1. HgTeF6 (P-31c, No. 163): r2SCAN effective mass of electrons in the (001) plane 0.77 m_e, electron effective mass along [001] 0.64 m_e
2. Mo3ThCs2O12 (Pnnm, No. 58): r²SCAN shifted to the HSE06 gap static index of refraction (electronic only) 1.86, high-frequency dielectric constant 3.48, index of refraction at 589 nm 1.90, optical birefringence (λ → ∞) 0.016, birefringence Δn at 589 nm 0.017, Abbe coefficient 31
3. Sn5Rh3Y2 (Cmc21, No. 36): r2SCAN unscreened plasma frequency 3.19 eV, root-mean-square Fermi velocity 4.49 ×10⁵ m/s, ρλ 23.1 ×10⁻¹⁶ Ω m², ωp,min 1.42 eV, highest plasma frequency ωp in any direction 4.82 eV, electrical resistivity times electron mean free path (ρ·λ) for transport along the best axis 10.7 ×10⁻¹⁶ Ω m²
4. ZnSr2H6 (P-3m1, No. 164): r²SCAN + SOC r²SCAN bandgap including SOC 1.52 eV